Calculated properties

compound  system  method  remark  result
clean (001) facet of monoclinic WO3  reaction AlMe3 → AlMe2* + Me* (dissociative adsorption), 1.08 nm² surface cell  transition-state theory on rev-vdW-DF2//r2SCAN+rVV10  r2SCAN+rVV10 missed its lab check on barriers  log10 of the rate in s⁻¹ per unoccupied site for gas-phase reactant at 1 Torr crossing the barrier at 200 °C 1.3; log10 of the rate in s⁻¹ per unoccupied site for gas-phase reactant at 1 Torr crossing the barrier at 300 °C 0.8; log10 of the rate in s⁻¹ per unoccupied site for gas-phase reactant at 1 Torr crossing the barrier at 400 °C 0.5
bare Mo(110)  band of the in-plane vibration of H bonded to three Mo (mixed with the up-and-down vibration of H bonded to three Mo; 2 modes per cell) at the reacting site after the step OMe* → H2C=O* + H* (earlier: OMe is adsorbed alone), 1.1 nm² cell  rev-vdW-DF2  not checked against measurements; the product may have lower forms  out-of-plane IR intensity per cell 0.5 km/mol